Computed values

| crystal | symmetry | functional | result | measured |
|---|---|---|---|---|
| Sr₆P₃N | R3̄, no. 148 | r2SCAN+rVV10 shifted to the HSE06 gap | refractive index at 589 nm (across c) 2.90; refractive index at 589 nm (along c) 2.85 | - |
| BeHgS₂ | I4̄2d, no. 122 | r2SCAN shifted to the HSE06 gap | refractive index at 589 nm (across c) 2.78; refractive index at 589 nm (along c) 2.60 | - |
| Ca3Ti2O7 | Cmcm | r2SCAN shifted to the HSE06 gap | refractive index at 589 nm (along a) 2.21; refractive index at 589 nm (along b) 2.19; refractive index at 589 nm (along c) 2.16 | Ca3Ti2O7 (Cmc21): refractive index = 2.22 (at 589 nm, in the basal plane), refractive index = 2.16 (at 589 nm, along c) |
| Li10PbSi2O10 | C2/m | r2SCAN shifted to the HSE06 gap | refractive index at 589 nm (along b) 1.77; refractive index at 589 nm (at 36° from a) 1.78; refractive index at 589 nm (at 46° from c) 1.84 | - |
| CaCoCmO₄ | I4mm, no. 107 | r2SCAN+U shifted to the HSE06 gap | refractive index at 589 nm (across c) 2.34; refractive index at 589 nm (along c) 2.38 | - |
| Sn₂Pd₂NbY | Pmn2₁, no. 31 | r2SCAN shifted to the HSE06 gap | refractive index at 589 nm (along a) 5.42; refractive index at 589 nm (along b) 4.78; refractive index at 589 nm (along c) 4.61 | - |
| ordered RbPbAs₀.₅P₀.₅ | P3m1, no. 156 | r2SCAN shifted to the HSE06 gap with spin–orbit coupling | refractive index at 589 nm (across c) 3.95; refractive index at 589 nm (along c) 2.82 | - |
| copper metaphosphate | C2/c, no. 15 | r2SCAN shifted to the HSE06 gap | refractive index at 589 nm (perpendicular to the bc plane) 1.57; refractive index at 589 nm (along b) 1.64; refractive index at 589 nm (along c) 1.67 | - |
| Cu2(SO4)3 | C2/c | r2SCAN shifted to the HSE06 gap | refractive index at 589 nm (at 27° from c) 2.35; refractive index at 589 nm (along b) 4.41; refractive index at 589 nm (at 62° from a) 4.65 | - |
| C₁₀H₁₈CoN₂O₈ | P2₁/c, no. 14 | r2SCAN+rVV10 shifted to the HSE06 gap | refractive index at 589 nm (at 46° from a) 1.52; refractive index at 589 nm (at 21° from c) 1.67; refractive index at 589 nm (along b) 1.68 | - |
| ZrCu₂RbCsSe₄ | P2, no. 3 | r2SCAN+rVV10 shifted to the HSE06 gap | refractive index at 589 nm (perpendicular to the ab plane) 2.39; refractive index at 589 nm (along b) 2.57; refractive index at 589 nm (along a) 2.57 | - |
| CdSiAsP | Cc, no. 9 | r2SCAN shifted to the HSE06 gap | refractive index at 589 nm (at 24° from c) 3.61; refractive index at 589 nm (along b) 3.63; refractive index at 589 nm (at 61° from a) 3.71 | - |